Computed values

bare monoclinic WO3(001), ordered monolayer of the carboxylic acid C3H6O2 (R-COOH → RCOO* + H*, R = ethyl, H* on a surface anion), 1.84 molecules per nm², 1 per cell; rev-vdW-DF2 (remark: not checked against measurements; protons moved, so the layer isn't quite the equation's product); reaction energy per molecule (from the uncoated surface and the gas, negative if favourable) -1.38 eV; reaction energy per area (from the uncoated surface and the gas, negative if favourable) -2.5 eV/nm²
bare Cu(111), ordered monolayer of the phosphonic acid C12H11O3P (R-PO(OH)2 → RPO3H* + ½ H2, R = biphenyl-4-yl), 4.55 molecules per nm², 2 per cell; rev-vdW-DF2 (remark: not checked against measurements); reaction energy per molecule (from the uncoated surface and the gas, negative if favourable) -1.86 eV; reaction energy per area (from the uncoated surface and the gas, negative if favourable) -8.5 eV/nm²; work function of the uncoated surface 5.07 eV
pristine W(110), ordered monolayer of the carboxylic acid C3H6O2 (R-COOH → RCOO* + ½ H2, R = ethyl), 3.54 molecules/nm², 1 per cell; optB88-vdW on rev-vdW-DF2 geometries (remark: not checked against measurements; a carboxylate has bent over, and binds through its carbon too); reaction energy per molecule (from the uncoated surface and the gas, negative if favourable) -2.26 eV
bare α-Al2O3(0001), ordered monolayer of the thiol C6HF5S (R-SH → RS* + H*, R = pentafluorophenyl, H* on a surface anion), 2.56 molecules per nm², 1 per cell; optB88-vdW on rev-vdW-DF2 geometries (remark: not checked against measurements); reaction energy per molecule (from the uncoated surface and the gas, negative if favourable) -2.27 eV
bare wurtzite ZnO(10-10), ordered monolayer of the phosphonic acid C8H19O3P (R-PO(OH)2 → RPO3H* + H*, R = octyl, H* on a surface anion), 3.98 molecules/nm², 2 per cell; rev-vdW-DF2 (remark: not checked against measurements; a proton has passed between the heads, so the equation gives their average form); reaction energy per molecule (from the uncoated surface and the gas, negative if favourable) -3.46 eV; reaction energy per area (from the uncoated surface and the gas, negative if favourable) -13.8 eV/nm²
pristine Mo(110), ordered monolayer of the thiol C12H26S (R-SH → RS* + ½ H2, R = dodecyl), 3.58 molecules/nm², 1 per cell; rev-vdW-DF2 (remark: not checked against measurements); reaction energy per molecule (from the uncoated surface and the gas, negative if favourable) -3.47 eV; reaction energy per area (from the uncoated surface and the gas, negative if favourable) -12.4 eV/nm²; work function of the uncoated surface 4.82 eV
unfunctionalized Cu₂O(111), ordered monolayer of the phosphonic acid C10H6F17O3P (R-PO(OH)2 → RPO3H* + H*, R = 1H,1H,2H,2H-perfluorodecyl, H* on a surface anion), 2.15 molecules/nm², 2 per cell; rev-vdW-DF2 (remark: not checked against measurements; a non-stoichiometric surface may be more stable; a proton has passed between the heads, so the equation gives their average form; includes a rearrangement of the surface); reaction energy per molecule (from the uncoated surface and the gas, negative if favourable) -2.88 eV; reaction energy per area (from the uncoated surface and the gas, negative if favourable) -6.2 eV/nm²
Si(100)-(2×1), with one H on each dimer atom, ordered monolayer of the alkene C13H26 (Si-H* + R-CH=CH2 → Si-CH2CH2R*, R = undecyl), 3.38 molecules per nm², 2 per cell; r²SCAN+rVV10 on rev-vdW-DF2 geometries (remark: not checked against measurements); reaction energy per molecule (from the uncoated surface and the gas, negative if favourable) -2.38 eV
clean (1̄11) surface of monoclinic HfO₂, ordered monolayer of the carboxylic acid C5H10O2 (R-COOH → RCOO* + H*, R = butyl, H* on a surface anion), 2.29 molecules/nm², 1 per cell; BEEF-vdW on rev-vdW-DF2 geometries (remark: not checked against measurements); reaction energy per molecule (from the uncoated surface and the gas, negative if favourable) -2.43 eV
bare rutile TiO2(110), ordered monolayer of the thiol C18H38S (R-SH → RS* + H*, R = octadecyl, H* on a surface anion), 2.61 molecules/nm², 1 per cell; BEEF-vdW on rev-vdW-DF2 geometries (remark: not checked against measurements; sensitive to the slab's thickness); reaction energy per molecule (from the uncoated surface and the gas, negative if favourable) -1.57 eV
pristine Co(0001), ordered monolayer of the sulfonic acid C18H38O3S (R-SO3H → RSO3* + ½ H2, R = octadecyl), 4.76 molecules/nm², 1 per cell; BEEF-vdW on rev-vdW-DF2 geometries (remark: not checked against measurements); reaction energy per molecule (from the uncoated surface and the gas, negative if favourable) -1.92 eV; work function of the uncoated surface 5.13 eV
pristine Ru(0001), ordered monolayer of the carboxylic acid C3H6O2 (R-COOH → RCOO* + ½ H2, R = ethyl), 4.54 molecules/nm², 2 per cell; BEEF-vdW on rev-vdW-DF2 geometries (remark: not checked against measurements); reaction energy per molecule (from the uncoated surface and the gas, negative if favourable) -1.15 eV; work function of the uncoated surface 5.23 eV
hydroxylated α-quartz SiO₂(0001) (9.7 geminal silanols/nm²), ordered monolayer of the silanetriol C11H26O4Si (O-H* + R-Si(OH)3 → O-Si(OH)2R* + H2O, R = 11-hydroxyundecyl), 4.87 molecules/nm², 1 per cell; BEEF-vdW on rev-vdW-DF2 geometries (remark: not checked against measurements; the silanes aren't cross-linked; includes a rearrangement of the surface); reaction energy per molecule (from the uncoated surface and the gas, negative if favourable) -0.66 eV